First-principles data

Within PBE, Rh₃Te₂ in Cmcm is found to have a shear modulus of 50.2 GPa and a Young modulus of 135 GPa. Th(SO₄)(SeO₄) in I4̄m2 was studied in r2SCAN, where its shear modulus equals 26 GPa and its Young modulus equals 71 GPa. Ge2SiO6 in Cm was studied in r2SCAN+rVV10, where its shear modulus equals 53.7 GPa and its Young modulus equals 133 GPa. Na₂Cu₂ZnSe₃ in P6₃mc was studied in r2SCAN, where its shear modulus equals 19 GPa and its Young modulus equals 48 GPa.